DFT results

ThPd5Cd2 (Pbam) was studied in r²SCAN, where its shear modulus equals 20 GPa and its elastic modulus equals 56 GPa.
Within PBEsol, ScSi2Y2 (P4/mbm, tetragonal) is found to have a shear modulus of 64 GPa and an elastic modulus of 154 GPa.
Ga2InTe3 (C2/m, monoclinic) was studied in r2SCAN+rVV10, where its shear modulus equals 13 GPa and its elastic modulus equals 33 GPa.
ordered Na0.5Li0.5Cu2Sn (P-3m1, trigonal) was studied in r2SCAN+rVV10, where its shear modulus equals 9 GPa and its elastic modulus equals 25 GPa.